monocalcium aluminate (CaAl2O4) (P21/m) was studied in r2SCAN, where its formation energy per atom equals -3.34 eV/atom. In experiments on CaAl2O4 (P21/c), the formation enthalpy is -2327 kJ/mol (298 K).